DFT results

PbSi5C6(10-10) [No. 157], 14.4-Å-thick slab by DFT (LDA) => E_vac − E_CBM 4.59 eV
FeAl (iron monoaluminide), (110)-oriented film, ≈8 Å thick, Al → V substitution at the outermost Al sites by DFT (PBE) (remark: doubtful) => mean nearest-neighbour (NN) spacing 2.429 Å, z_max − z_min of the atomic positions 6.077 Å, d_NN between a substituted site and the rest of the film 2.359 Å
CdTeMoO6 [P-421m], sheet, 2 layers by HSE06@PBE => ionization energy 8.94 eV
rock salt scandium arsenide [No. 225] by PET-MAD-S 1.6 (machine-learned potential) => frequency of the highest optical mode at Γ in the computed cell 222.7 cm-1